Ba2V3O9 [P21], -1% biaxial strain in the (001) plane
functional: PBEsol
lowest zone-centre optic mode frequency (negative when imaginary): 49.76 cm⁻¹

Ti2Cr [Cmcm], pressure: 4 GPa
functional: PBEsol
lowest zone-centre optic mode frequency (negative when imaginary): 114.2 cm⁻¹

CoSc2 [I4/mcm]
functional: r2SCAN
lowest zone-centre optic mode frequency (negative when imaginary): 102.9 cm⁻¹

TiAl3 (titanium trialuminide) [Pm-3m], fixed TiRu3 cell
functional: HSE06
lowest zone-centre optic mode frequency (negative when imaginary): 320.3 cm⁻¹

Ba3SrTa2O9 [P-3m1], -2% equibiaxial strain in (0001)
functional: PBEsol
lowest zone-centre optic mode frequency (negative when imaginary): -101.2 cm⁻¹
average ε_∞: 4.419
orientationally averaged refractive index in the long-wavelength limit: 2.102
birefringence (n_e − n_o): -0.080

MgLaCu2 [Fm-3m], +3.6% equibiaxial strain in (111)
functional: optB88-vdW
remark: doubtful: the result may have an error that comes from the set-up or the analysis
lowest zone-centre optic mode frequency (negative when imaginary): 65.08 cm⁻¹

YTeBr [Pmmn]
functional: rVV10
lowest zone-centre optic mode frequency (negative when imaginary): 46.56 cm⁻¹

In2GaAlP4 [Pm]
functional: GFN1-xTB (tight binding)
lowest zone-centre optic mode frequency (negative when imaginary): 44.95 cm⁻¹